Neutral V_In (site 3 of 3) in orthorhombic ordered Sc0.5In0.5N [Pmm2] (24-atom simulation cell) was studied in PBEsol, where its average outward movement of the atoms coordinating the defect site equals 0.136 Å and its max. displacement of host atoms equals 0.169 Å.
Within PBEsol, O substituting for N in MoN [P63/mmc] (1 in 16) is found to have a substitution energy E_sub of -0.31 eV.
The (11-20) surface of CdHg2Se3 [P3m1] (6.5 Å film) was studied in HSE06, where its ionization potential equals 5.89 eV.
Neutral S_Mo in a sheet of ordered W0.5Mo0.5S2 (36-atom simulation cell) was studied in HSE06 (remark: doubtful), where its calculated maximum bandgap in the neighbourhood of the Fermi energy equals 0.821 eV.
Neutral V_Pt in a sheet of platinum disulfide (36-atom simulation cell, biaxially strained in-plane by +2%) was studied in PBEsol, where its out-of-plane distance between the outermost atoms equals 3.318 Å, its average outward movement of the atoms coordinating the defect site equals -0.117 Å and its max. displacement of host atoms equals 0.598 Å.
A (11-20) slab of trigonal lanthanum yttrium oxide [P-3m1] (5.7 Å thin film) was studied in PBEsol, where its mean NN distance equals 2.223 Å, its vertical distance between the film's topmost and bottommost nuclei equals 4.064 Å and its smallest interatomic separation equals 2.082 Å.
Within PBE, a (100) slab of tetragonal sodium orthovanadate [I-42m] (5.0 Å thin film) is found to have an electron affinity (EA) of 1.90 eV.
monoclinic YCo2Au2As2 [Pm] was studied in r²SCAN (remark: doubtful: it includes the strain energy of another functional's geometry), where its E_form equals -0.29 eV per atom.
A (001) slab of orthorhombic dicobalt carbide [Pnnm] (4.2 Å thin film) was studied in LDA, where its surface formation energy equals 3.49 J m-2.
PtSSe [P-3m1] was studied in vdW-DF-C09, where its near-Fermi-level density of states (DOS, window half-width ≈ 0.4 eV) equals 0.204 states/eV per atom.
Within HSEsol, In_Si in a sheet of silicon disulfide (substitution level 1/8) is found to have a calculated maximum bandgap in the neighbourhood of the Fermi energy of 3.667 eV, a calculated energy separation between the highest filled and lowest empty states of 0.361 eV, a total spin moment per cell of 1 μB and a largest atomic spin magnetic moment of 0.362 μB.
4H-zinc sulphide was studied in HSEsol, where its calculated direct band gap equals 3.153 eV. Experimentally, ZnS (P63mc) has a band gap of 3.85 eV (4H).
A (110) slab of rocksalt zirconium nitride [Fm-3m] (6.4 Å thin film) was studied in PBEsol, where its surface formation energy equals 2.94 J m-2.
Within r²SCAN, ZrTiTe4 [P2/m] (remark: doubtful: the k-mesh, or the interpolation on it, may be too coarse) is found to have a near-Fermi-level density of states (DOS, window half-width ≈ 0.2 eV) of 0.296 states/eV per atom.
Within PBE, a (100) slab of monoclinic CoPdSi2 [P21] (9.3 Å thin film) is found to have a calculated energy gap of 0.00 eV.
Within r²SCAN, a (100) slab of orthorhombic Si3GeSn2 [Imm2] (slab thickness 8.2 Å, H-passivated) is found to have an ionization potential of 4.64 eV.